First-principles data

Ag<sub>2</sub>CdS<sub>2</sub>Se<sub>2</sub>Si (space group Fmm2)
functional: r²SCAN
electron mass (along b): 0.16 m_e
electron mass (along a): 0.18 m_e
electron mass (along c): 0.21 m_e

Ba<sub>2</sub>Ga<sub>5</sub>Ni<sub>3</sub> (space group Ibam)
functional: r²SCAN
nearest neighbours (Ni–Ga): 2.39 Å
nearest neighbours (Ba–Ga): 3.28 Å